With hybrid DFT (HSE06), we obtain for a (001) film of HfNb2Ge (about 8 Å thick (on the ordered crystal's own axes), with Zr for the outermost Nb) a work function of 4.05 eV.

With DFT (r2SCAN), we obtain for the Sr2Ca(110) surface (I4/mmm, no. 139) (film 11.6 angstroms in thickness) a work function of 2.57 eV.

With optB86b-vdW, we obtain for a sheet of ZrSeTe (P63mc) (2 layers) a work function of 5.04 eV.

Calculations on the BaMnFeP2(100) surface (I-4m2, no. 119) (film 3.8 angstroms in thickness) with hybrid DFT (HSE06) yield a work function of 3.81 eV.

Calculations on the (110) surface of VSn (I4/mmm) (9.0 Å film) with DFT (r2SCAN) yield a work function of 4.49 eV.

Calculations on a slab cut parallel to the (100) plane of NiAu2In (thickness ≈ 8 Å, indexed as {110} in the underlying tetragonal cell, Ag substituted for the outermost In) with hybrid DFT (HSE06) (remark: doubtful) yield a work function of 4.55 eV.

Calculations on the Mg3Gd(110) surface (Fm-3m, no. 225) (film 5.1 angstroms in thickness) with optB86b-vdW+U+SOC (remark: not the ground state) yield a work function of 3.52 eV.

With DFT (r2SCAN), we obtain for the YbPb(110) surface (P4/mmm, no. 123) (film 7.5 angstroms in thickness) a work function of 3.55 eV.

With DFT (PBEsol), we obtain for the Ra2LaOsO6(110) surface (Fm-3m, no. 225) (film 12.2 angstroms in thickness) (remark: not the ground state; doubtful) a work function of 2.77 eV.

Calculations on a sheet of TaNi2Te3 with WC yield a work function of 4.54 eV.

Calculations on the Sc3As2S(10-10) surface (P-3m1, no. 164) (film 9.8 angstroms in thickness) with DFT (PBEsol) yield a work function of 3.79 eV.

With DFT (r2SCAN), we obtain for the Zr6PtPd(100) surface (I4/mmm, no. 139) (film 4.7 angstroms in thickness) a work function of 3.82 eV.

Calculations on the Au5Cu4Ga2(001) surface (C2/m, no. 12) (film 9.6 angstroms in thickness) with optB88-vdW yield a work function of 4.76 eV.

Calculations on the V3W3Ge2(10-10) surface (R32, no. 155) (film 5.9 angstroms in thickness) with vdW-DF3-opt2 yield a work function of 4.51 eV.

With hybrid DFT (HSE06), we obtain for the PdNiSn4(101) surface (P4/mmm, no. 123) (film 7.3 angstroms in thickness) a work function of 4.47 eV.

Calculations on the MgScRhPd(110) surface (F-43m, no. 216) (film 6.7 angstroms in thickness) with DFT (PBEsol) yield a work function of 4.08 eV.

Calculations on the (001) surface of HfCrAl4 (Pmma) (19.7 Å film) with DFT (r2SCAN) yield a work function of 4.22 eV.

With SCAN+rVV10, we obtain for the (001) surface of PoSe3 (Im-3m) (14.7 Å film) a work function of 5.19 eV.

Calculations on a slab cut parallel to the (11-20) plane of Y4PdCu2Zn (slab thickness ca. 7 Å, Miller indices {110} referred to the underlying cubic lattice) with MS-PBEl yield a work function of 3.18 eV.

Calculations on the Mg2Pd5Al(100) surface (Pbam, no. 55) (film 10.8 angstroms in thickness) with DFT (r2SCAN) yield a work function of 4.08 eV.

Calculations on the V2W(10-10) surface (P6_3/mmc, no. 194) (film 12.7 angstroms in thickness) with hybrid DFT (HSE06) yield a work function of 4.56 eV.

With BEEF-vdW, we obtain for the MgPd5Zn2(100) surface (I4/mmm, no. 139) (film 10.2 angstroms in thickness) a work function of 4.68 eV.

With DFT (PBEsol), we obtain for the Mg5Zn(10-10) surface (R32, no. 155) (film 6.2 angstroms in thickness) a work function of 3.48 eV.

Calculations on a slab cut parallel to the (10-10) plane of Be2Re (thickness of about 11 Å, with substitution of the outermost Be by Zn) with hybrid DFT (HSE06) yield a work function of 4.47 eV.

Calculations on the (010) surface of MoBiO4 (Pnc2) (5.4 Å film) with optB86b-vdW (remark: doubtful) yield a work function of 4.31 eV.

With DFT (PBEsol), we obtain for the Ca2Pd2Ga(100) surface (C2/c, no. 15) (film 4.8 angstroms in thickness) a work function of 2.99 eV.

With r2SCAN+D3(BJ), we obtain for a sheet of Ni5AlSe2 (I4/mmm) (2 layers) a work function of 4.91 eV.

Calculations on the Sc_Hf defect in a sheet of HfSn2Se6 (substituted fraction x = 1/4) with DFT (LDA) yield a work function of 6.48 eV.

With hybrid DFT (HSE06), we obtain for the Hf2Te(100) surface (C2/m, no. 12) (film 22.6 angstroms in thickness) a work function of 4.02 eV.

With AM05, we obtain for the Au5Cu(110) surface (P4/mmm, no. 123) (film 6.1 angstroms in thickness) a work function of 5.01 eV.

Calculations on the (101) surface of Ti5AlSb2 (I4/mcm) (4.6 Å film) with BEEF-vdW yield a work function of 4.15 eV.

With DFT (r2SCAN), we obtain for the WCr4(110) surface (I4/m, no. 87) (film 13.7 angstroms in thickness) a work function of 3.87 eV.